Calculated properties

Task: estimate the DFT (PBEsol) result for In₂F₃ (space group C2/m, #12).
Answer: ΔHf -2.01 eV atom⁻¹

Task: estimate the DFT-LDA result for C₆H₁₄O₅ (space group C2, #5) (pressurized to 3 GPa) (remark: doubtful).
Answer: me* 1.64 m_e

Q: What does PET-OMat-S (machine-learned potential) give for Ru₃CuAl₄ (space group Pmmm, #47)?
A: The ΔHf is -0.62 eV atom⁻¹.

Q: What does r2SCAN meta-GGA give for CdAl₄SbAs₃Se (space group Pm, #6) (+2.25% biaxial strain parallel to (100))?
A: The me* is 0.12 m_e.